| compound | symmetry | system | theory | remark | result |
|---|---|---|---|---|---|
| Ba4ZnCd3Sn4 | Imm2 | - | DFT-HSE06 | doubtful: the cell and its end members may not have kept one structure | energy of mixing from BaZnSn and BaCdSn in the P63/mmc structure 4.732 meV/atom |
| B2In5Sb7 | I-4m2 | - | PET-OMat-S (machine-learned potential) | - | volume 30.6 Å³ per atom |
| CsMgAgSe2 | Cmme | on the lattice of CsMgAgS2 | DFT-PBEsol | without LO-TO splitting | highest zone-center phonon frequency 358 cm⁻¹ |
| Lu4SnC2P | P-6m2 | - | DFT-r2SCAN | - | lowest optical phonon at the zone centre (negative if imaginary) 49.21 cm⁻¹ |